DFT results

r2SCAN+SOC gives the orthorhombic ordered Hf₀.₅Zr₁.₅N(010) surface (No. 38) (11.4 Å thin film) a WF of 3.32 eV.
MVS predicts that the trigonal CuZnAs(0001) surface (No. 164) (14.4 Å thin film) has a WF of 5.40 eV.
DFT (r2SCAN) gives the (100) surface of Rb2PtTe2 (Immm) (4.0 Å film) a WF of 3.70 eV.
DFT (r2SCAN) gives the monoclinic Hf₅C₄N(100) surface (No. 12) (4.7 Å thin film) a WF of 4.35 eV.
DFT (PBEsol) predicts that the monoclinic RhAg₂F₈(100) surface (No. 12) (4.8 Å thin film) has a WF of 7.05 eV.
DFT (PBEsol) gives the neutral point defect Ge_Se in a sheet of ordered GeS₀.₅Se₀.₅ (32-atom supercell) (remark: doubtful) a WF of 4.40 eV.
r2SCAN+SOC gives the tetragonal Hf₂Zr₂NbN₅(110) surface (No. 107) (6.7 Å thin film) a WF of 2.19 eV.
DFT (LDA) predicts that the tetragonal Ti₄IrCu(110) surface (No. 123) (6.4 Å thin film) has a WF of 3.74 eV.
DFT (r2SCAN) predicts that the (0001) surface of BaPb3 (R-3m) (22.9 Å film) has a WF of 3.02 eV.
r2SCAN+rVV10+SOC gives the (010) surface of Ta3Al (Cmcm) (4.7 Å film) a WF of 4.62 eV.
DFT (PBEsol) predicts that the Heusler TiPd₂Al(110) surface (No. 225) (19.7 Å thin film) has a WF of 4.36 eV.
vdW-DF-C09 gives the tetragonal WFePt₂(100) surface (No. 139) (7.5 Å thin film) a WF of 4.83 eV.
WC predicts that the monoclinic Fe₅Ni₇(100) surface (No. 12) (10.5 Å thin film) has a WF of 4.44 eV.
HSE12s predicts that the tetragonal VSn₂(101) surface (No. 140) (10.3 Å thin film) has a WF of 4.13 eV.
HISS+SOC gives the rhombohedral YHfP₂(11-20) surface (No. 166) (3.8 Å thin film) a WF of 3.24 eV.
DFT (LDA) predicts that the tetragonal MnCoZn₂(100) surface (No. 139) (5.5 Å thin film) has a WF of 4.00 eV.